Calculated properties

SnGeTe2 (Cm) / DFT-LDA / lattice constant a: 7.408 Å / lattice constant b: 4.275 Å / lattice constant c: 7.479 Å / density: 6.644 g/cm³ / mean distance to the nearest neighbour: 2.906 Å / β of the conventional cell: 109.6 °
delta-tungsten mononitride (P-6m2) / DFT (PBE) / lattice constant a: 2.866 Å / lattice constant c: 2.900 Å / density: 15.92 g/cm³ / mean distance to the nearest neighbour: 2.200 Å [experiment: a = 2.893, c = 2.826 Å (hexagonal, WC type (Bh), possibly oxygen-containing), density 15940 kg/m³ (hexagonal)]